The (100) surface of GaAlN2 (Pca21) (13.6 Å film) was studied in TPSS (remark: doubtful: it includes the strain energy of another functional's geometry), where its surface energy σ equals 2.0 J/m^2. Within DFT (PBEsol), substitutional bismuth on the gold site (Bi_Au) in yuanjiangite (AuSn) (substitution level 1/16) is found to have a DOS within ~0.4 eV of E_F of 0.385 states/eV per atom. Within HSE06 hybrid DFT, a neutral manganese-on-aluminum antisite defect (Mn_Al) in MnRuFeAl (R3m, no. 160) (32 atoms per supercell, pure elements as reference) (remark: doubtful: it includes the strain energy of another functional's geometry) is found to have an energy of formation of 1.5 eV. Within HSE06 hybrid DFT, a neutral nitrogen-site vacancy (V_N) (6-fold site) in Zr3TiNb3N8 (R-3m, no. 166) (30 atoms per supercell, pure elements as reference) (remark: doubtful: it includes the strain energy of another functional's geometry) is found to have an energy of formation of 2.5 eV. A neutral Si vacancy (site 1 of 2) in Pt2GeSi (Pmc21) (32-atom cell) was studied in r2SCAN meta-GGA, where its average displacement of first-nearest-neighbor atoms away from the defect site equals 0.032 Å and its largest host-atom relaxation distance equals 0.140 Å. Substitutional oxygen on the nitrogen site (O_N) (5-fold site) in K2BC3N3 (Fdd2, no. 43) (substitution level 1/12) was studied in HSE06 hybrid DFT, where its substitutional energy equals -0.7 eV. Within optB88-vdW, substitutional iodine on the tellurium site (I_Te) (site 2 of 3) in 1T'-tantalum ditelluride (C2/m, no. 12) (substitution level 1/18) (remark: doubtful: it includes the strain energy of another functional's geometry) is found to have a substitutional energy of -0.5 eV. Within r2SCAN meta-GGA, an Y2RuNi(110) slab (P4/mmm, no. 123) (slab thickness = 9.5 Å) (remark: doubtful) is found to have a DOS within ~0.2 eV of E_F of 0.784 states/eV per atom.